First-principles data

LiLuO2 in R-3m / a fit to the RPA's screening (on r2SCAN's bands) / reciprocal screening length 1.43 Å⁻¹
o'-phosphoric anhydride in Pnma / a fit to the RPA's screening (on r2SCAN's bands) / reciprocal screening length 1.43 Å⁻¹
zinc-blende magnesium selenide / a fit to the RPA's screening (on r2SCAN's bands) / reciprocal screening length 1.13 Å⁻¹
GeO2 (germanium(IV) oxide) in I41/amd / a fit to the RPA's screening (on r2SCAN's bands) / reciprocal screening length 1.47 Å⁻¹
ZnAl2Se4 (zinc aluminum selenide) in Imma / a fit to the RPA's screening (on r2SCAN's bands) / reciprocal screening length 1.24 Å⁻¹
ZrSnS3 in Pnma / a fit to the RPA's screening (on r2SCAN's bands) / reciprocal screening length 1.25 Å⁻¹
BaZrSe3 (barium zirconium selenide) in Pnma / a fit to the RPA's screening (on r2SCAN's bands) / reciprocal screening length 1.24 Å⁻¹
BiOF (bismuthyl fluoride) in P4122 / a fit to the RPA's screening (on r2SCAN's bands) / reciprocal screening length 1.21 Å⁻¹
LiSrP in P-6m2 / a fit to the RPA's screening (on r2SCAN's bands) / reciprocal screening length 1.18 Å⁻¹
Tl2HgGeTe4 in I-42m / a fit to the RPA's screening (on r2SCAN's bands) / reciprocal screening length 1.17 Å⁻¹
K2Ba(O2)2 in I4/mmm / a fit to the RPA's screening (on r2SCAN's bands) / reciprocal screening length 1.09 Å⁻¹